Relaxed structures from a DFT study of I on P's site in InAl3P4 (P-43m)

They can include metastable forms and reference structures, such as a clean host or a free molecule. Learned potentials proposed many of the starting structures, and made any amorphous part.

A periodic cell (Al18IIn6P23, charge +2), relaxed in DD-RSH-CAM:
48
Lattice="-5.5794 -5.5794 5.5794 -5.5794 5.5794 5.5794 -5.5794 0 -11.1589" pbc="T T T"
P -7.073 1.434 -7.002
Al -8.138 -2.554 -5.819
In -5.545 0.03 -5.564
Al -8.39 2.781 -5.551
I -9.718 -4.133 -4.139
P -7.01 -1.436 -4.11
P -9.697 1.449 -4.124
Al -8.364 0.023 -2.792
Al -2.806 -0.008 -2.814
Al -11.122 2.78 -2.814
Al -5.551 2.764 -2.772
Al -11.399 -2.552 -2.564
P -4.116 -1.457 -1.462
P -12.567 1.436 -1.486
P -7.033 1.455 -1.458
P -7.011 -4.106 -1.437
P -9.683 -1.439 -1.442
P -9.713 4.083 -1.41
Al -8.367 -2.794 0.022
In -11.118 0.033 0.036
In -5.587 -0.017 -0.02
Al -8.345 2.76 0.032
P -12.563 -1.492 1.433
P -4.14 1.457 1.42
P -9.689 -4.118 1.459
P -1.492 -1.488 1.492
P -7.039 -1.448 1.45
P -9.675 1.452 1.483
P -7.03 4.125 1.46
Al -2.82 0.043 2.746
Al -5.585 -2.783 2.756
Al -8.352 -0.007 2.803
Al -11.125 2.781 2.784
Al -5.583 2.762 2.76
Al -13.707 -0.237 3.022
P -7.073 -4.084 4.085
P -9.697 -1.452 4.118
P -4.145 -1.414 4.078
P -7.032 1.462 4.127
In -5.845 5.316 5.308
Al -8.402 -2.787 5.576
In -11.138 -0.017 5.596
In -5.576 0.026 5.577
Al -8.393 2.769 5.571
P -7.079 -1.41 7.009
P -9.718 1.468 7.033
Al -8.398 0.043 8.35
P -9.663 -1.492 9.66

A periodic cell (Al18IIn6P23, charge +1, net moment 1 μB), relaxed in DD-RSH-CAM:
48
Lattice="-5.5794 -5.5794 5.5794 -5.5794 5.5794 5.5794 -5.5794 0 -11.1589" pbc="T T T"
P -7.081 1.416 -7.001
Al -8.085 -2.493 -5.893
In -5.567 -0.01 -5.574
Al -8.38 2.78 -5.564
I -9.731 -4.117 -4.154
P -7.026 -1.452 -4.094
P -9.706 1.448 -4.134
Al -8.377 0.018 -2.803
Al -2.81 -0.008 -2.822
Al -11.138 2.777 -2.806
Al -5.563 2.754 -2.78
Al -11.472 -2.491 -2.51
P -7.027 -4.118 -1.452
P -9.668 -1.455 -1.454
P -4.12 -1.465 -1.471
P -12.568 1.416 -1.498
P -7.04 1.443 -1.462
P -9.713 4.072 -1.419
Al -8.372 -2.81 0.016
In -11.129 -0.004 0.015
In -5.585 -0.018 -0.023
Al -8.352 2.751 0.021
P -9.705 -4.13 1.447
P -12.571 -1.498 1.436
P -7.049 -1.454 1.44
P -4.14 1.443 1.427
P -9.69 1.443 1.469
P -7.038 4.115 1.452
Al -5.6 -2.8 2.74
Al -8.364 -0.006 2.794
Al -2.816 0.009 2.76
Al -11.133 2.767 2.782
Al -5.588 2.759 2.757
Al -13.752 -0.224 2.981
P -7.078 -4.094 4.08
P -9.708 -1.46 4.105
P -4.178 -1.424 4.061
P -7.04 1.456 4.116
P -4.081 4.071 4.074
In -5.85 5.289 5.302
Al -8.417 -2.804 5.561
In -11.149 -0.018 5.585
In -5.584 0.015 5.57
Al -8.396 2.761 5.564
P -7.095 -1.423 6.978
P -9.719 1.452 7.029
P -7.08 4.073 7.072
Al -8.387 0.009 8.348

A periodic cell (Al18IIn6P23), relaxed in DD-RSH-CAM with forces of up to 0.10 eV/Å left:
48
Lattice="-5.5794 -5.5794 5.5794 -5.5794 5.5794 5.5794 -5.5794 0 -11.1589" pbc="T T T"
P -7.05 -1.474 -9.569
P -7.06 1.431 -6.995
Al -8.182 -2.588 -5.803
In -5.534 0.026 -5.563
Al -8.364 2.785 -5.546
I -9.852 -4.241 -4.267
P -7.025 -1.446 -4.12
P -9.718 1.443 -4.146
Al -8.378 0.029 -2.814
Al -11.128 2.779 -2.795
Al -5.558 2.753 -2.778
Al -2.722 0.001 -2.74
Al -11.38 -2.584 -2.593
P -7.031 -4.108 -1.455
P -15.154 -1.47 -1.459
P -4.112 -1.467 -1.482
P -9.682 -1.441 -1.451
P -12.574 1.433 -1.478
P -7.036 1.438 -1.464
P -9.698 4.084 -1.42
Al -8.383 -2.811 0.016
In -11.126 0.029 0.034
In -5.56 -0.021 -0.029
Al -8.34 2.758 0.019
P -7.047 -1.443 1.415
P -4.141 1.464 1.424
P -9.677 -4.138 1.481
P -12.565 -1.477 1.456
P -9.663 1.442 1.491
P -7.035 4.107 1.457
Al -5.593 -2.76 2.748
Al -8.333 -0.033 2.827
Al -2.812 0.037 2.757
Al -11.137 2.78 2.78
Al -5.553 2.822 2.813
Al -13.792 -0.16 2.947
P -7.025 -3.998 4.127
P -9.734 -1.446 4.12
P -4.141 -1.416 4.067
P -7.026 1.465 4.12
In -6.258 4.882 4.907
Al -8.4 -2.762 5.571
In -11.162 -0.01 5.605
In -5.6 -0.017 5.552
Al -8.335 2.829 5.584
P -7.082 -1.413 7.021
P -9.717 1.476 7.019
Al -8.4 0.035 8.353
